Simulation summary

Q: What does B2GP-PLYP-D3(BJ)//ωB97X-D3(BJ) give for the gas-phase dipolar dissociation e⁻ + GaF2(NH2) → GaF2⁻ + NH2⁺ + e⁻ (remark: not checked against measurements)?
A: The thermodynamic energy threshold E_thr at 0 K is 11.96 eV.